First-principles data

compound & symmetry & method & result \\
\hline
LaPd$_2$Sb$_2$ (lanthanum palladium antimonide) & I4/mmm, no. 139 & r2SCAN meta-GGA & mean Bader charge (La) 1.58 e; mean Bader charge (Pd) -0.57 e; mean Bader charge (Sb) -0.22 e \\
Ca2In3Sn & Pmm2 & r2SCAN meta-GGA & states at the Fermi level per eV per atom of its element (Ca 3d) 0.42; states at the Fermi level per eV per atom of its element (In 5s) 0.086; states at the Fermi level per eV per atom of its element (In 5p) 0.36; states at the Fermi level per eV per atom of its element (Sn 5s) 0.070; states at the Fermi level per eV per atom of its element (Sn 5p) 0.37 \\